Computed values

Formula & Symmetry & System & Method & Remark & Result & experiment \\
\hline
A15 V$_3$Au & - & Al on the Au site ($\mathrm{Al_{Au}}$), on 1 of 8 sublattice sites & r²SCAN & - & a-axis length 4.831 Å; ⟨d$_{NN}$⟩ (dopant site, 12-fold coordination) 2.634 Å; relative change in volume per atom -0.574 % & - \\
Ag2PdCd & P4/mmm & - & DFT-LDA & doubtful: it includes the strain energy of another functional's geometry & mixing energy relative to Ag$_3$Cd and Pd$_3$Cd in the Pm-3m structure -79.16 meV per atom & - \\
tetragonal Ru$_4$FeIr$_4$(1 0 1) & I4/mmm & slab thickness = 13.6 Å & r²SCAN & - & magnetization M 0.3 Bohr magnetons per atom & - \\
YAl3N4 & Pm-3m & - & HSE & doubtful: the cell and its end members may not have kept one structure & mixing energy relative to YN and AlN in the Fm-3m structure 489.8 meV per atom & - \\
hexagonal MgCu$_5$ & P6/mmm & neutral Cu monovacancy (VCu) (12-fold site), 36-atom simulation cell, Cu-rich chemical potentials & GGA-PBEsol & - & formation energy E$_f$ 1.1 eV & - \\
monoclinic Ca$_3$Pt$_4$Ga$_2$(0 1 0) & C2/m & slab thickness = 6.4 Å & r²SCAN & - & work function φ 3.7 eV & - \\
rhombohedral Fe$_3$AlGe(10-11) & R-3m & slab thickness = 4.2 Å & GGA-PBEsol & - & magnetization M 1.1 Bohr magnetons per atom & - \\
rhombohedral Co$_2$AgCu(11-20) & R3m & slab thickness = 5.2 Å & r2SCAN+rVV10 & - & computed band gap E$_g$ 0.0 eV & - \\
D03 Mg$_3$Y & Fm-3m & neutral Y monovacancy (VY), 32-atom supercell & mBEEF & - & DOS within ~0.4 eV of E$_F$ 0.448 states/eV per atom & - \\
rhombohedral Ti$_2$WTa$_2$C$_5$ & R3m & neutral Ti antisite on the W site (TiW), 40-atom supercell, elemental reference states & PET-MAD-S 1.6 (machine-learned potential) & - & formation energy E$_f$ -2.9 eV & - \\
tetragonal ordered Sc$_3$In$_{0.5}$Ga$_{0.5}$ & P4/mmm & Sn on the Ga site (SnGa), on 1 of 4 sublattice sites & MS1 & - & DOS within ~0.4 eV of E$_F$ 1.376 states/eV per atom & - \\
LaPdGe2Si & I4mm & (100) surface, 8.9 Å film & HSE & - & computed band gap E$_g$ 0.0 eV & - \\
monoclinic CoAsO$_4$ & C2/m & freestanding sheet, 1L & HSE06+D3 & - & computed band gap E$_g$ 4.4 eV & - \\
tetragonal SrIr$_2$Si$_2$ & P4/nmm & - & MACE-MPA-0 (machine-learned potential) & - & average volume per atom 18 Å3/atom & - \\
hexagonal Mn$_4$ZnN$_3$ & P6$_3$/mmc & - & r²SCAN & - & a-axis length 2.942 Å; c-axis length 22.78 Å & - \\
tetragonal LiFeCl$_4$ & I-4 & - & PET-OMat-S (machine-learned potential) & doubtful: it relaxed to a cell whose proportions differ from the given one's by over 8% & lowest q = 0 optical phonon frequency ν$_{opt}$ (minus sign if imaginary) 49.61 1/cm & - \\
monoclinic Ba$_2$SrB$_2$O$_6$ & C2/m & - & optB88-vdW & - & computed largest spacing between adjacent energy levels near the Fermi level 3.723 eV; computed energy separation between the highest filled and lowest empty states 3.723 eV & - \\
hexagonal Eu(0001) & P6$_3$/mmc & slab thickness = 12.2 Å & HSE & - & computed band gap E$_g$ 0.0 eV & bulk Eu (phase not stated): band gap = 0 eV (metallic, no gap) \\
tetragonal Zr$_3$SiO$_8$ & I-42m & S on the O site (SO) (4-fold site), on 1 of 32 sublattice sites & DFT-LDA & doubtful: it includes the strain energy of another functional's geometry & substitutional energy 4.8 eV & - \\
CrMnCoSi & F-43m & (110) surface, 7.9 Å film & TASK & doubtful & work function φ 4.3 eV & - \\
hexagonal Y$_6$GaSn$_2$(10-10) & P-62m & slab thickness = 21.3 Å & SevenNet-l3i5 (machine-learned potential) & - & surface energy per unit area 0.7 J m-2 & - \\
RbKFe2Se4 & C2 & Ni substituting for Fe (site 2 of 2), 1 in 8 & PET-OMat-S (machine-learned potential) & - & substitutional energy 0.1 eV & - \\
trigonal Ga$_6$P$_5$As & P31m & - & GGA-PBEsol & - & bulk modulus 82 GPa & - \\
monoclinic CaAuInGa(1 0 0) & C2/m & slab thickness = 15.6 Å & HSE & - & work function φ 3.2 eV & - \\